r²SCAN+rVV10 gives an AlGaTeO6(110) slab [P42nm] (against: GaAs) a semilocal IP of 8.39 eV and an electron affinity χ from a semilocal functional of 5.77 eV.

r²SCAN+U+rVV10 predicts that a CrLiGeO4(110) slab [P4322] has a semilocal IP of 6.07 eV and an electron affinity χ from a semilocal functional of 2.29 eV.

r²SCAN+rVV10 gives a chalcopyrite copper gallium diselenide(110) slab a semilocal IP of 5.08 eV and an electron affinity χ from a semilocal functional of 4.48 eV. Experiment gives CuGaSe2 (I-42d) an electron affinity of 4 eV.

r²SCAN+rVV10 predicts that the (110) surface of half-Heusler ScPtSb [F-43m] (atoms: as cut, against: CdTe) has a semilocal IP of 4.27 eV and an electron affinity χ from a semilocal functional of 3.52 eV.

r²SCAN+rVV10 gives an ilmenite zinc metastannate(11-20) slab a semilocal IP of 8.07 eV and an electron affinity χ from a semilocal functional of 5.87 eV.

r²SCAN+rVV10 gives an ordered Ga0.5Al0.5Sb(110) slab [I-42d] a semilocal IP of 4.85 eV and an electron affinity χ from a semilocal functional of 3.75 eV.

r²SCAN+rVV10 predicts that the (100) facet of GeS2 (germanium disulfide) [P21/c] has a semilocal IP of 6.66 eV and an electron affinity χ from a semilocal functional of 4.05 eV.

r²SCAN+rVV10 gives a BeZn3S4(110) slab [I-42m] a semilocal IP of 6.43 eV and an electron affinity χ from a semilocal functional of 3.05 eV.

r2SCAN predicts that an ordered Ba1.5Sr0.5NF(010) slab [Cm] (atoms: as cut) has a semilocal IP of 3.15 eV and an electron affinity χ from a semilocal functional of 1.63 eV.

r²SCAN+rVV10 gives the (100) surface of Sr3GeO [Pnma] (remark: about 0.3 eV less on a face of like energy) a semilocal IP of 1.85 eV and an electron affinity χ from a semilocal functional of 1.31 eV.

r2SCAN predicts that the (0001) surface of La4Ti3O12 [R-3] (atoms: as cut, against: SiC) has a semilocal IP of 3.98 eV and an electron affinity χ from a semilocal functional of 0.47 eV.

r²SCAN+rVV10 predicts that the (001) facet of BiS2 (bismuth disulfide) [C2/m] (remark: from the mean of two unlike faces) has a semilocal IP of 5.06 eV and an electron affinity χ from a semilocal functional of 3.80 eV.

r²SCAN+rVV10 gives a Ca2K2Si2O7(001) slab [C2/m] a semilocal IP of 4.35 eV and an electron affinity χ from a semilocal functional of 0.27 eV.

r²SCAN+rVV10 predicts that an AlSiCN(010) slab [Pmn21] (remark: from the mean of two faces 0.8 eV apart) has a semilocal IP of 5.73 eV and an electron affinity χ from a semilocal functional of 2.23 eV.

r²SCAN+rVV10 predicts that the (01-13) surface of Bi4As2S3 [P-3m1] (against: CdTe) has a semilocal IP of 4.84 eV and an electron affinity χ from a semilocal functional of 4.10 eV.

r²SCAN+rVV10 predicts that a DyClF2(001) slab [P21/m] (remark: 4f levels left out) has a semilocal IP of 8.64 eV and an electron affinity χ from a semilocal functional of 2.71 eV.

r²SCAN+rVV10 gives the (100) facet of CoSbS (cobalt antimony sulfide) [P213] (atoms: as cut) a semilocal IP of 5.50 eV and an electron affinity χ from a semilocal functional of 4.69 eV.

r²SCAN+rVV10 gives the (101) surface of Tb(SeO3)Br [Pnma] (remark: 4f levels left out) a semilocal IP of 8.69 eV and an electron affinity χ from a semilocal functional of 4.10 eV.

r²SCAN+rVV10 gives a Mg4NaP3(001) slab [P4/mmm] (against: water) (remark: the crystal distorts in a learned potential) a semilocal IP of 3.95 eV and an electron affinity χ from a semilocal functional of 2.82 eV.

r²SCAN+rVV10 gives a Ti2Ca3O7(110) slab [I4/mmm] (remark: about 1.2 eV less on a face of like energy; the crystal distorts in a learned potential) a semilocal IP of 6.24 eV and an electron affinity χ from a semilocal functional of 3.93 eV.

r2SCAN gives a VNaCs2O4(10-1) slab [P21/m] a semilocal IP of 4.31 eV and an electron affinity χ from a semilocal functional of -0.06 eV.

r²SCAN+rVV10 gives a GeSe3(001) slab [P21/m] (against: water) (remark: from the mean of two faces 0.3 eV apart; the crystal distorts in a learned potential) a semilocal IP of 4.79 eV and an electron affinity χ from a semilocal functional of 4.60 eV.

r²SCAN+rVV10 predicts that an orthorhombic cadmium stannate(010) slab (against: CdS) has a semilocal IP of 6.30 eV and an electron affinity χ from a semilocal functional of 5.17 eV.

r²SCAN+rVV10 gives an Al2HgTe4(100) slab [I-4] (atoms: as cut) a semilocal IP of 6.12 eV and an electron affinity χ from a semilocal functional of 4.59 eV.

r2SCAN predicts that the (010) surface of MgAl2GeN4 [Pmn21] (atoms: as cut) has a semilocal IP of 6.14 eV and an electron affinity χ from a semilocal functional of 2.03 eV.

r²SCAN+rVV10 gives the (010) surface of Sr3Al2O6 [P21/c] (remark: the crystal distorts in a learned potential) a semilocal IP of 5.73 eV and an electron affinity χ from a semilocal functional of 1.24 eV.

r²SCAN+rVV10 gives the (110) surface of chalcopyrite CdSnP2 [I-42d] a semilocal IP of 5.36 eV and an electron affinity χ from a semilocal functional of 4.54 eV. When CdSnP2 (chalcopyrite, I-42d) is measured, the electron affinity is 4.41 eV.

r²SCAN+rVV10 predicts that the (110) facet of Li2CaGeO4 (lithium calcium germanate) [I-42m] has a semilocal IP of 5.15 eV and an electron affinity χ from a semilocal functional of 0.12 eV.

r²SCAN+U+rVV10 predicts that the (01-12) surface of La2MgNiO6 [R-3] (against: InP) (remark: a learned potential puts a cut that couldn't be used 0.49 J/m² lower) has a semilocal IP of 5.10 eV, an electron affinity χ from a semilocal functional of 3.43 eV, a ΔEc relative to InP without a hybrid functional of 0.89 eV, a semilocal valence band offset (hole barrier) from InP of -0.28 eV and a barrier height min(Φe, Φh) from InP at the semi-local DFT level of -0.28 eV.

r²SCAN+rVV10 predicts that a HgYCsS3(130) slab [Cmcm] has a semilocal IP of 5.15 eV and an electron affinity χ from a semilocal functional of 2.67 eV.

r²SCAN+rVV10 gives an ordered CdTe0.5Se0.5(112) slab [P-4m2] (atoms: as cut) a semilocal IP of 5.12 eV and an electron affinity χ from a semilocal functional of 4.14 eV.

r²SCAN+rVV10 predicts that the (101) surface of PrAsO3 [P21/c] (remark: 4f levels left out) has a semilocal IP of 6.35 eV and an electron affinity χ from a semilocal functional of 2.84 eV.